| Compound | Symmetry | Theory | Result |
|---|---|---|---|
| Ba2Nb4O7 | P4/mmm | r2SCAN | γ (most stable face and termination) 0.40 J m-2; WF of the most easily formed facet in its most stable termination 1.07 eV |
| AcTaO4 | C2/c | r2SCAN+rVV10 | atomic volume 14.6 Å³/atom |
| NaCuZnTe2 | P3m1 | SCAN | density 5.34 g/cm³ |
| SiAs4Se8 | F-43m | r2SCAN+rVV10 | compression modulus 41 GPa |